Calculated properties

aqueous-phase [Ni(H2O)6]2+, S = 1 state in an octahedral environment by B3LYP-D4/C-PCM with no outer waters → minimum Ni–O(H2O) bond distance 2.083 Å, greatest nickel–oxygen bond length to an aqua ligand 2.088 Å